Calculated properties

formula & case & theory & remark & thermochemical threshold energy at 0 K [eV] \\
\hline
gas-phase dissociative ionization e⁻ + AsH(OiPr)2 → AsH(OiPr)⁺ + OiPr + 2 e⁻ & - & ωB97M-V//ωB97X-D3(BJ) & not checked against measurements & 10.80 \\
gas-phase dissociative ionization e⁻ + AsMe2(OSiMe3) → AsMe(OSiMe3) + CH3⁺ + 2 e⁻ & - & B2GP-PLYP-D3(BJ)//ωB97X-D3(BJ) & not checked against measurements & 12.43 \\
gas-phase ion-pair formation e⁻ + InMe2(nBu) → InMe(nBu)⁺ + CH3⁻ + e⁻ & - & CCSD(T)//ωB97X-D3(BJ) & not checked against measurements & 8.23 \\
the gas-phase ion-pair formation e⁻ + ScCl3(OMe2) → ScCl2(OMe2)⁺ + Cl⁻ + e⁻ & - & CCSD(T)//ωB97X-D3(BJ) & not checked against measurements & 7.79 \\
gas-phase ion-pair formation e⁻ + MoCl3(NCMe)2 → MoCl3(NCMe)⁻ (rearranged) + MeCN⁺ + e⁻ & NCMe: acetonitrile & PBE0-D3(BJ)//ωB97X-D3(BJ) & not checked against measurements & 10.34 \\
the gas-phase dissociative ionization e⁻ + Ni(Me-amd)2 → Ni(Me-amd)⁺ + Me-amd + 2 e⁻ & Me-amd: N,N'-dimethylacetamidinato & PBE0-D3(BJ)//ωB97X-D3(BJ) & not checked against measurements & 9.79 \\
gas-phase dissociative electron attachment e⁻ + SeCl(OSiMe3) → SeCl + OSiMe3⁻ & - & B2GP-PLYP-D3(BJ)//ωB97X-D3(BJ) & not checked against measurements & -0.06 \\
the gas-phase dissociative electron attachment e⁻ + Pt(CO)2(PMe3) → Pt(CO)2⁻ + PMe3 & - & PBE0-D3(BJ)//ωB97X-D3(BJ) & not checked against measurements & 0.48 \\
gas-phase ion-pair formation e⁻ + VCpF → VF⁺ + Cp⁻ + e⁻ & - & CCSD(T)//ωB97X-D3(BJ) & not checked against measurements & 10.42 \\
gas-phase dissociative electron attachment e⁻ + ScH(NEtMe)2 → Sc(NEtMe)2⁻ + H & - & B2GP-PLYP-D3(BJ)//ωB97X-D3(BJ) & not checked against measurements & 2.55 \\
the gas-phase dissociative ionization e⁻ + BMe2(CH2SiMe3) → BMe2⁺ + CH2SiMe3 + 2 e⁻ & - & ωB97M-V//ωB97X-D3(BJ) & not checked against measurements & 10.44 \\
the gas-phase dissociative electron attachment e⁻ + GaCl2(NiPr2) → GaCl2 + NiPr2⁻ & - & PBE0-D3(BJ)//ωB97X-D3(BJ) & not checked against measurements & 2.36 \\